ordered SnS$_{1.75}$Se$_{0.25}$ (R3m), P replacing S (site 2 of 3), 1/14 substitution | DFT-LDA | substitution energy E$_{sub}$ 2.24 eV
SnO$_{2}$ (tin dioxide) (Cmmm), Sb replacing Sn (site 2 of 2), +1% (110) epitaxial strain, dopant fraction 1/8 | DFT-LDA (remark: doubtful: it includes the strain energy of another functional's geometry) | substitution energy E$_{sub}$ 1.27 eV
SiC (silicon carbide) (R-3m), As replacing Si, 1/14 substitution | WC (remark: doubtful: it includes the strain energy of another functional's geometry) | substitution energy E$_{sub}$ 1.91 eV
NbWSe$_{2}$Te$_{2}$ (P-6m2), In replacing W, 1/4 substitution | PBE+D3(BJ) | substitution energy E$_{sub}$ 2.60 eV
w-boron nitride (P6$_{3}$mc), P replacing N, 1/18 substitution | DFT (PBE) | substitution energy E$_{sub}$ 6.32 eV
C15 HfW2 (Fd-3m), V substituting for W, 1 in 16 | DFT (PBEsol) (remark: doubtful: it includes the strain energy of another functional's geometry) | substitution energy E$_{sub}$ 0.01 eV
LiC$_{6}$ (Cmmm), O replacing C, 1/24 substitution | PBE+D3 (remark: doubtful: it includes the strain energy of another functional's geometry) | substitution energy E$_{sub}$ 2.01 eV
BAs (boron arsenide), Al replacing B in a sheet, 1/16 substitution | DFT (PBEsol) (remark: doubtful: it includes the strain energy of another functional's geometry) | substitution energy E$_{sub}$ 0.19 eV
HfTiN2 (P4/mmm), Sn substituting for Ti, 1 in 8 | r2SCAN meta-GGA | substitution energy E$_{sub}$ 6.46 eV
chalcopyrite CuGaSe2 (I-42d), Ag substituting for Cu, 1 in 8 | SevenNet-l3i5 (machine-learned potential) | substitution energy E$_{sub}$ 0.28 eV
TiPtSTe$_{3}$ (Pm), Sb replacing Te (site 2 of 3), 1/12 substitution | DFT-LDA (remark: doubtful: it includes the strain energy of another functional's geometry) | substitution energy E$_{sub}$ 0.27 eV
stishovite (SiO2) (P42/mnm), Al substituting for Si, 1 in 8 | r2SCAN+D3(BJ) (remark: doubtful: it includes the strain energy of another functional's geometry) | substitution energy E$_{sub}$ 1.09 eV
CuAu-ordered GaP$_{0.5}$As$_{0.5}$, S replacing P, 1/8 substitution | MACE-MPA-0 (machine-learned potential) | substitution energy E$_{sub}$ -0.17 eV
Heusler LuAu$_{2}$In, Pb replacing In, 1/8 substitution | DFT (PBEsol) | substitution energy E$_{sub}$ 0.63 eV
ordered In$_{0.5}$Al$_{0.25}$Ga$_{0.25}$As$_{0.75}$Sb$_{0.25}$ (Pm), Zn replacing Al, 1/4 substitution | r2SCAN+rVV10 (remark: doubtful: it includes the strain energy of another functional's geometry) | substitution energy E$_{sub}$ 0.63 eV
Sn3ZnO4 (Pmm2), Cl substituting for O (next to 2 Zn), 1 in 16 | SevenNet-l3i5+D3(BJ) (machine-learned potential) | substitution energy E$_{sub}$ 1.22 eV
ordered AlAs$_{0.75}$Sb$_{0.25}$ (Pmm2), Se replacing Sb, 1/4 substitution | PBE+D3(BJ) (remark: doubtful: it includes the strain energy of another functional's geometry) | substitution energy E$_{sub}$ -0.31 eV
RuCuAl$_{4}$ (I422), Zn replacing Cu, 1/4 substitution | SevenNet-l3i5 (machine-learned potential) | substitution energy E$_{sub}$ 0.23 eV
Hf2CN (R-3m), S substituting for N, 1 in 7 | DFT (PBE) | substitution energy E$_{sub}$ 2.14 eV
ordered GaP$_{0.25}$As$_{0.5}$Sb$_{0.25}$ (R3m), Ge replacing Sb, 1/4 substitution | DFT (PBE) (remark: doubtful: it includes the strain energy of another functional's geometry) | substitution energy E$_{sub}$ 0.25 eV
Pb3ZrTi2O9 (Cm), Cl substituting for O (site 3 of 6), 1 in 18 | DFT-LDA | substitution energy E$_{sub}$ 2.93 eV
ordered Si$_{2.5}$Ge$_{1.5}$C (Cm), Ga replacing Si (site 3 of 5), 1/15 substitution | DFT (PBE) | substitution energy E$_{sub}$ 0.10 eV
AlSb (aluminum antimonide) (P3m1), Ti replacing Al, 1/18 substitution | PET-OMat-S (machine-learned potential) | substitution energy E$_{sub}$ 1.01 eV
TaRuCo$_{2}$ (P4/mmm), Pd replacing Ru, 1/8 substitution | MACE-MPA-0 (machine-learned potential) | substitution energy E$_{sub}$ -0.20 eV